Computed values

- rock-salt NbC (space group Fm-3m), +1.6% biaxial strain in the (110) plane, other dimensions held: WC electronic density of states near the Fermi level (within about 0.2 eV) 0.384 states/eV per atom, average vF 7.752 10⁵ m/s
- Sc2InB2N5 (space group P-1, triclinic): GGA-PBEsol (remark: doubtful) average electron effective mass 0.60 m_0
- Sc3BiN (space group Pm-3m, cubic): GGA-PBEsol minimum optical phonon frequency ω_min at the Γ point (imaginary modes negative) 133.7 cm^-1
- Fe3Cu2Co2 (space group C2/m, monoclinic), on the lattice of Ru3Cu2Co2: r2SCAN meta-GGA electronic density of states near the Fermi level (within about 0.2 eV) 0.772 states/eV per atom, spin polarization P close to the Fermi level -69.04 %, largest local spin magnetic moment μ_spin 3.135 Bohr magnetons
- Na3LiS4 (space group Amm2): r2SCAN meta-GGA E_form -0.9 eV/atom
- InBiTa2O8 (space group I-4): M06-SX calculated smallest direct gap 4.822 eV
- Nb2MoSi2 (space group P4/mbm, tetragonal): GGA-PBEsol E_form -0.6 eV/atom
- Ti4O5 (space group I4/m, tetragonal), +2% biaxial strain in the (001) plane, other dimensions held: HSE12s electronic density of states near the Fermi level (within about 0.2 eV) 0.209 states/eV per atom, strain energy 12.97 meV per atom, half-trace of the in-plane stress tensor (compression negative) 10.16 GPa